Simulation summary

[HSE] HfO2 (Pca21), interstitial Ca, in the lowest form on its migration path (remark: depends on the cell's size; a rival form or path lies close; not checked against measurements): relaxation volume (charge +2, Fermi level at the valence band top) = 20.6 Å³, relaxation volume (charge +2, Fermi level at the conduction band bottom) = 23.5 Å³
[r²SCAN] beta-silicon nitride (P63/m, No. 176), C replacing Si (CSi), charge-state-specific ground-state geometry (remark: not checked against measurements): relaxation volume (charge +1, Fermi level at the valence band top) = -4.8 Å³, relaxation volume (charge +1, Fermi level at the conduction band bottom) = -2.5 Å³